Computed values

compound, space group, case, theory, result
Al, "Fm-3m, no. 225", "[010]-oriented step edge on the (100) face, mean for Al atoms coordinated by 8 atoms within 3.41 Å, non-reconstructed (701) vicinal with single-height steps separating terraces of width 14.1 Å", DFT (PBEsol), outward displacement from the bulk site (normal to the vicinal surface) 0.00 Å; mean change in its bond lengths from the bulk 0.1 %
Ru, P63/mmc, "open step along [1-100] on the (0001) surface, unreconstructed, one layer high, from the vicinal (1 1 -2 14) surface with terraces 9.4 Å wide, mean of two alternating steps, mean over the Ru atoms with 10 neighbours within 3.15 Å", DFT (PBEsol), outward displacement from the bulk site (normal to the vicinal surface) 0.01 Å; mean change in its bond lengths from the bulk -0.3 %; centre of its occupied d states (relative to the Fermi level) -2.87 eV
MoSi2, -, "step along [1-10] on the (110) surface, C11b structure, unreconstructed, one layer high, from the vicinal (1 1 -1) surface with terraces 7.8 Å wide, third lowest-energy edge termination in PBEsol at midway chemical potentials, whose least coordinated atom is Mo with 5 neighbours, with 1 fewer Si atom per period than the crystal and its terraces would have, for the Mo atom with 9 neighbours within 3.13 Å", DFT (PBEsol), outward displacement from the bulk site (normal to the vicinal surface) -0.06 Å; mean change in its bond lengths from the bulk -0.6 %; centre of its occupied d states (relative to the Fermi level) -2.53 eV
Al2Pt, "Fm-3m, no. 225", "(111) surface plane, fluorite-type structure, 17.0 Å slab, relaxed in the 1×1 cell, cut between atomic planes 1.70 Å apart, with Al outermost on both sides, for the Pt atom 0.62 Å below the outermost atom", r2SCAN meta-GGA, outward displacement from the bulk site -0.03 Å; lateral displacement from the bulk site 0.00 Å; Bader charge -3.67 e; shortest Pt-Al distance 2.486 Å